Computed values

* calcium indium phosphide Ca$_3$In$_2$P$_4$ [C2/c]: r2SCAN shifted to the HSE06 gap refractive index at long wavelengths 2.88, electronic permittivity 8.30, refractive index at 589 nm 3.34, birefringence at long wavelengths 0.090, birefringence at 589 nm 0.097, onset of direct absorption at 1 per μm 2.23 eV
* Co$_2$Rh$_2$IrPt$_2$ intermetallic [C2/m]: r2SCAN log moment slope with log volume 1.81, hydrostatic bulk modulus 246 GPa
* BaRh$_6$Bi$_4$ intermetallic [P-6m2]: r2SCAN nearest neighbours (Rh–Bi) 2.70 Å, nearest neighbours (Ba–Bi) 3.36 Å
* CaPtGa intermetallic [P-62m]: r2SCAN (remark: metallic, and in good metals electrons carry most of the heat) bulk over shear modulus 3.47, longitudinal sound speed 3.79 km/s, transverse sound speed 1.73 km/s, mean sound speed 1.95 km/s, Debye temperature 215 K, minimum lattice thermal conductivity 0.55 W/(m K)
* NbNi$_5$ intermetallic [F-43m]: r2SCAN shear modulus 112 GPa, Young's modulus 289 GPa, Poisson ratio 0.29, density 9.21 g/cm³, hydrostatic bulk modulus 229 GPa, universal anisotropy index 0.03
* La$_3$Mg$_2$Zn$_9$ intermetallic [Immm]: r2SCAN energy of formation -0.34 eV/atom
* calcium indium vanadium fluoride CaInVF$_6$ [P312]: r2SCAN+U elastic constant (C11) 65.7 GPa, elastic constant (C12) 47.2 GPa, elastic constant (C13) 23.1 GPa, elastic constant (C33) 27.2 GPa, elastic constant (C44) 9.5 GPa, elastic constant (C15) 3.2 GPa
* sodium nickel fluoride Na$_4$NiF$_6$ [R-3c]: r2SCAN+U field gradient Vzz (Ni) 0.104 ×10²¹ V/m², field gradient's asymmetry (Ni) 0.00, quadrupole coupling size (Ni) 0.408 MHz, highest NQR line (Ni) 0.204 MHz, field gradient Vzz (F) 4.92 ×10²¹ V/m², field gradient's asymmetry (F) 0.21
* BaLaCdNbO6 [P1]: r2SCAN energy above hull 32 meV/atom, cohesive energy 5.98 eV/atom, density 6.65 g/cm³
* Pd2InSb [P-6m2]: r2SCAN plasma frequency 6.41 eV, rms Fermi velocity 8.26 ×10⁵ m/s, resistivity times mean free path 10.5 ×10⁻¹⁶ Ω m², lowest plasma frequency 4.64 eV, highest plasma frequency 7.14 eV, resistivity times mean free path along best axis 8.65 ×10⁻¹⁶ Ω m²
* zirconium gallium carbide Zr$_2$GaC [R-3m]: r2SCAN permittivity at 633 nm (ε1) 3.0, permittivity at 633 nm (ε2) 18
* C8H7NO3S [P21/m]: r2SCAN+rVV10 distance to the next valence band 0.06 eV
* C3 Eu1 Na3 O9 [Ama2], Mössbauer signal from 151Eu nuclei: r2SCAN isomer shift against EuF3 (Eu) -0.3 mm/s
* calcium lanthanum selenide CaLa$_2$Se$_4$ [I-42d]: r2SCAN+rVV10 mean electron mass 0.74 m_e
* Na2 Sb1 Se4 Y1 [P2/m]: r2SCAN+rVV10 energy above hull 12 meV/atom, cohesive energy 3.89 eV/atom, density 4.70 g/cm³, formation energy with spin-orbit coupling -1.356 eV/atom
* HfTa3B4 [Pmm2]: r2SCAN bulk modulus 271 GPa